the gas-phase dissociative ionization e⁻ + TeMePh → TeMe + Ph⁺ + 2 e⁻ was studied in PBE0-D3(BJ)//ωB97X-D3(BJ) (remark: not checked against measurements), where its thermochemical onset at 0 K equals 10.89 eV.

the gas-phase dissociative electron attachment e⁻ + AlMe2(CH2SiMe3) → AlMe2 + CH2SiMe3⁻ was studied in CCSD(T)//ωB97X-D3(BJ) (remark: not checked against measurements), where its thermochemical onset at 0 K equals 2.71 eV.

Within r2SCAN-D4//ωB97X-D3(BJ), the gas-phase dissociative electron attachment e⁻ + YPhCl2 → YCl2 + Ph⁻ (remark: not checked against measurements) is found to have a thermochemical onset at 0 K of 2.40 eV.

the gas-phase ion-pair formation e⁻ + MoCl4(NMe2) → MoCl4⁻ + NMe2⁺ (rearranged) + e⁻ was studied in PBE0-D3(BJ)//ωB97X-D3(BJ) (remark: not checked against measurements), where its thermochemical onset at 0 K equals 4.91 eV.

Within CCSD(T)//ωB97X-D3(BJ), the gas-phase dissociative ionization e⁻ + SiF(NMe2)2 → Si(NMe2)2⁺ + F + 2 e⁻ (remark: not checked against measurements) is found to have a thermochemical onset at 0 K of 12.17 eV.

Within PBE0-D3(BJ)//ωB97X-D3(BJ), the gas-phase dissociative electron attachment e⁻ + Zr(OMe)4(NHMe2) → Zr(OMe)3(NHMe2)⁻ + OCH3 (remark: not checked against measurements) is found to have a thermochemical onset at 0 K of 4.74 eV.

the gas-phase dissociative electron attachment e⁻ + PtMe3(NH2) → PtMe3 + NH2⁻ was studied in B2GP-PLYP-D3(BJ)//ωB97X-D3(BJ) (remark: not checked against measurements), where its thermochemical onset at 0 K equals 1.99 eV.

the gas-phase dissociative ionization e⁻ + MoCpF2 → MoF2⁺ + Cp + 2 e⁻ was studied in CCSD(T)//ωB97X-D3(BJ) (remark: not checked against measurements; a ground state's spin is unsure), where its thermochemical onset at 0 K equals 12.51 eV.